{"formula": "AgAu4Sr", "sg": "#216", "xc": "DFT (r2SCAN)", "CIELAB lightness": 79, "redness (a*)": 9, "CIELAB b*": 0.00, "metric chroma C*_ab": 9}
{"formula": "SrNi2Rh3", "sg": "P6/mmm", "xc": "DFT (r2SCAN)", "CIELAB lightness": 88, "redness (a*)": -2, "CIELAB b*": 1, "metric chroma C*_ab": 2}
{"formula": "InIr2Zn", "sg": "#123", "xc": "DFT (r2SCAN)", "CIELAB lightness": 76, "redness (a*)": -2, "CIELAB b*": 3, "metric chroma C*_ab": 4}
{"formula": "Ce3ClGa4", "sg": "#140", "xc": "DFT (r2SCAN)", "CIELAB lightness": 76, "redness (a*)": 0.00, "CIELAB b*": 2, "metric chroma C*_ab": 2}
{"formula": "BaLaMg6", "sg": "#38", "xc": "DFT (r2SCAN)", "CIELAB lightness": 83, "redness (a*)": 2, "CIELAB b*": 7, "metric chroma C*_ab": 7}
{"formula": "RhRuTa2", "sg": "#139", "xc": "DFT (r2SCAN)", "CIELAB lightness": 79, "redness (a*)": 0.00, "CIELAB b*": -4, "metric chroma C*_ab": 4}
{"formula": "NiRuSn4", "sg": "#140", "xc": "DFT (r2SCAN)", "CIELAB lightness": 75, "redness (a*)": -1, "CIELAB b*": -1, "metric chroma C*_ab": 2}
{"formula": "Au3Mg2SnSr3", "sg": "#38", "xc": "DFT (r2SCAN)", "CIELAB lightness": 80, "redness (a*)": 2, "CIELAB b*": 7, "metric chroma C*_ab": 7}
{"formula": "RuSn2Y2", "sg": "#12", "xc": "DFT (r2SCAN)", "CIELAB lightness": 74, "redness (a*)": 2, "CIELAB b*": 5, "metric chroma C*_ab": 6}
{"formula": "Pd2Rh2Ru", "sg": "#164", "xc": "DFT (r2SCAN)", "CIELAB lightness": 91, "redness (a*)": 1, "CIELAB b*": 2, "metric chroma C*_ab": 2}
{"formula": "TiTaNbRh", "sg": "P4mm", "xc": "DFT (r2SCAN)", "CIELAB lightness": 81, "redness (a*)": 1, "CIELAB b*": 9, "metric chroma C*_ab": 9}
{"formula": "P2Rh4Sr", "sg": "#136", "xc": "DFT (r2SCAN)", "CIELAB lightness": 84, "redness (a*)": -2, "CIELAB b*": 3, "metric chroma C*_ab": 4}
{"formula": "Al5CaPd", "sg": "#123", "xc": "DFT (r2SCAN)", "CIELAB lightness": 84, "redness (a*)": -2, "CIELAB b*": 5, "metric chroma C*_ab": 6}
{"formula": "SrMg11Cu", "sg": "C2/m", "xc": "DFT (r2SCAN)", "CIELAB lightness": 93, "redness (a*)": -1, "CIELAB b*": 0.00, "metric chroma C*_ab": 1}
{"formula": "Ba3Au4Zn2Al2", "sg": "P-3m1", "xc": "DFT (r2SCAN)", "CIELAB lightness": 80, "redness (a*)": 1, "CIELAB b*": 3, "metric chroma C*_ab": 4}
{"formula": "Ti6VIr5", "sg": "Cmmm", "xc": "DFT (r2SCAN)", "CIELAB lightness": 81, "redness (a*)": 1, "CIELAB b*": 7, "metric chroma C*_ab": 8}